We ran rev-vdW-DF2 on Sn(NMe2)4 adsorbed on bare Ru(0001) (coverage 0.99 per nm², intact) (remark: partly dissociated, with a bond stretched by over 18%; at best metastable, as a reacted form is lower in r2SCAN+rVV10) and found that its shortest bond from adsorbate Sn to surface Ru is 2.80 Å.